Pt5PbGe (P4/mmm) by PBEsol -> ωln 8.4 meV, product λ⟨ω²⟩ of EPC constant and mean square phonon frequency 12 meV²
Ir2As (Fm-3m) by r²SCAN -> ωln 13.7 meV, λ⟨ω²⟩ (r2SCAN) 66 meV²
Y4Sn3Si (Amm2) by PBEsol -> ωln 14.7 meV, product λ⟨ω²⟩ of EPC constant and mean square phonon frequency 88 meV²
Mo4SiP (P4/mcc) by PBEsol -> ωln 20.6 meV, defect-free London length λL 55 nm, ξ0 (clean limit) 87 nm, superconducting gap variation over the Fermi surface 42 %, product λ⟨ω²⟩ of EPC constant and mean square phonon frequency 359 meV²
TiNb2B2 (P4/mbm) by PBEsol -> ωln 30.9 meV, defect-free London length λL 52 nm, ξ0 (clean limit) 835 nm, product λ⟨ω²⟩ of EPC constant and mean square phonon frequency 527 meV²
Ba5Tl2In3Sn (P-6m2) by PBEsol -> ωln 6.9 meV, defect-free London length λL 122 nm, ξ0 (clean limit) 837 nm, product λ⟨ω²⟩ of EPC constant and mean square phonon frequency 34 meV²
ThAuSi (I4_1md) by PBEsol -> ωln 10.0 meV, defect-free London length λL 84 nm, ξ0 (clean limit) 90 nm, superconducting gap variation over the Fermi surface 69 %, product λ⟨ω²⟩ of EPC constant and mean square phonon frequency 139 meV²
CsCl-type LaMg by PBEsol -> ωln 9.9 meV, defect-free London length λL 63 nm, ξ0 (clean limit) 547 nm, product λ⟨ω²⟩ of EPC constant and mean square phonon frequency 89 meV²
La2Cu (C2/m) by PBEsol -> ωln 6.0 meV, defect-free London length λL 95 nm, ξ0 (clean limit) 35 nm, superconducting gap variation over the Fermi surface 24 %, product λ⟨ω²⟩ of EPC constant and mean square phonon frequency 65 meV²
ThBeB (P-6m2) by PBEsol -> ωln 19.3 meV, defect-free London length λL 49 nm, ξ0 (clean limit) 53 nm, superconducting gap variation over the Fermi surface 19 %, product λ⟨ω²⟩ of EPC constant and mean square phonon frequency 865 meV²
CaRh6BeSi3 (P-6m2) by PBEsol -> ωln 20.2 meV, product λ⟨ω²⟩ of EPC constant and mean square phonon frequency 169 meV²
BaPdH2 (P4/mmm) by PBEsol -> ωln 34.1 meV, defect-free London length λL 46 nm, ξ0 (clean limit) 3196 nm, superconducting gap variation over the Fermi surface 166 %, product λ⟨ω²⟩ of EPC constant and mean square phonon frequency 1508 meV²
TiTc3 (P4/mmm) by PBEsol -> ωln 16.3 meV, defect-free London length λL 40 nm, ξ0 (clean limit) 53 nm, superconducting gap variation over the Fermi surface 97 %, product λ⟨ω²⟩ of EPC constant and mean square phonon frequency 300 meV²
NbC (P63/mmc) by PBEsol -> ωln 32.8 meV, defect-free London length λL 69 nm, ξ0 (clean limit) 276 nm, superconducting gap variation over the Fermi surface 30 %, product λ⟨ω²⟩ of EPC constant and mean square phonon frequency 936 meV²
Zr2P3S (P4mm) by PBEsol -> ωln 21.1 meV, defect-free London length λL 51 nm, ξ0 (clean limit) 444 nm, superconducting gap variation over the Fermi surface 136 %, product λ⟨ω²⟩ of EPC constant and mean square phonon frequency 342 meV²
antiperovskite Sc3SnC by PBEsol -> ωln 28.6 meV, product λ⟨ω²⟩ of EPC constant and mean square phonon frequency 208 meV²
LiIrGa2 (Fm-3m) by PBEsol -> ωln 9.3 meV, defect-free London length λL 36 nm, ξ0 (clean limit) 171 nm, superconducting gap variation over the Fermi surface 35 %, product λ⟨ω²⟩ of EPC constant and mean square phonon frequency 165 meV²
Lu2RuTl (P4/mmm) by PBEsol -> ωln 9.4 meV, product λ⟨ω²⟩ of EPC constant and mean square phonon frequency 36 meV²
Zr4CuGe (I422) by PBEsol -> ωln 14.3 meV, defect-free London length λL 83 nm, ξ0 (clean limit) 50 nm, superconducting gap variation over the Fermi surface 36 %, product λ⟨ω²⟩ of EPC constant and mean square phonon frequency 184 meV²
NaIn4Pb3 (P-6m2) by PBEsol -> ωln 5.0 meV, defect-free London length λL 46 nm, ξ0 (clean limit) 97 nm, superconducting gap variation over the Fermi surface 19 %, product λ⟨ω²⟩ of EPC constant and mean square phonon frequency 53 meV²
Li5Sr (P6/mmm) by PBEsol -> ωln 17.2 meV, product λ⟨ω²⟩ of EPC constant and mean square phonon frequency 163 meV²
NaCl-type SnSb by PBEsol -> ωln 10.2 meV, defect-free London length λL 28 nm, ξ0 (clean limit) 739 nm, superconducting gap variation over the Fermi surface 35 %, product λ⟨ω²⟩ of EPC constant and mean square phonon frequency 79 meV²
Li2Cu3Al (R-3m) by PBEsol -> ωln 19.8 meV, product λ⟨ω²⟩ of EPC constant and mean square phonon frequency 189 meV²
L12 Mg3In (Pm-3m) by PBEsol -> ωln 13.2 meV, defect-free London length λL 29 nm, ξ0 (clean limit) 9185 nm, product λ⟨ω²⟩ of EPC constant and mean square phonon frequency 117 meV²